First-principles data

* Mg₃CoNi₂ intermetallic (space group Fd3̄m): r²SCAN formation energy from the elements -0.08 eV atom⁻¹